First-principles data

At the r2SCAN+rVV10 level, a self-trapped hole in C4H5N9Zn (space group P21/c) shows a polaron stabilization energy of 1.02 eV, a level position above the VBM of 1.82 eV, an energy cost of the lattice distortion of 0.80 eV and an activation energy for hopping of 0.34 eV.
According to r2SCAN+rVV10, a small electron polaron in příbramite (CuSbSe2) (remark: no self-trapped carrier was found) has a polaron stabilization energy of 0.00 eV.
According to r2SCAN+rVV10, hole self-trapping in Ag1 P2 S6 Sc1 (space group P-31c, #163) has a polaron stabilization energy of 0.20 eV, a level position above the VBM of 0.57 eV and an energy cost of the lattice distortion of 0.37 eV.
According to r2SCAN+rVV10, hole self-trapping in O9 Se2 V2 (space group P2_1/c, #14) has a polaron stabilization energy of 0.55 eV, a level position above the VBM of 1.79 eV and an energy cost of the lattice distortion of 1.24 eV.
At the DFT-r2SCAN level, a self-trapped hole in half-Heusler YPdBi (space group F-43m) (remark: no self-trapped carrier was found) shows a polaron stabilization energy of 0.00 eV.
According to DFT-r2SCAN, hole self-trapping in Bi6 Ca1 O20 V4 (space group P-1, #2) has a polaron stabilization energy of 0.31 eV, a level position above the VBM of 1.11 eV and an energy cost of the lattice distortion of 0.80 eV.
According to DFT-r2SCAN, hole self-trapping in Cd1 Cu2 Se4 Si1 (space group Pmn2_1, #31) (remark: no self-trapped carrier was found) has a polaron stabilization energy of 0.00 eV.
According to DFT-r2SCAN, hole self-trapping in F6 Sn1 Zn1 (space group R-3, #148) has a polaron stabilization energy of 1.14 eV, a level position above the VBM of 2.52 eV, an energy cost of the lattice distortion of 1.38 eV and an activation energy for hopping of 0.47 eV.
According to r2SCAN+rVV10, a small electron polaron in α-ZrI2 (remark: no self-trapped carrier was found) has a polaron stabilization energy of 0.00 eV.
At the r2SCAN+rVV10 level, hole self-trapping in Bi1 Sb1 Te3 (space group P2/m, #10) (remark: no self-trapped carrier was found) shows a polaron stabilization energy of 0.00 eV.
According to DFT-r2SCAN, a self-trapped hole in CaWO4 (space group I41/a) has a polaron stabilization energy of 0.46 eV, a level position above the VBM of 1.58 eV and an energy cost of the lattice distortion of 1.12 eV.
At the DFT-r2SCAN level, a self-trapped hole in Bi12SnO20 (space group I23) shows a polaron stabilization energy of 0.27 eV, a level position above the VBM of 1.02 eV and an energy cost of the lattice distortion of 0.75 eV.